According to hybrid DFT (HSE06), the (100) surface of ZrTiO4 (space group P-421m) (7.1 Å film) has an electron affinity χ of 4.30 eV.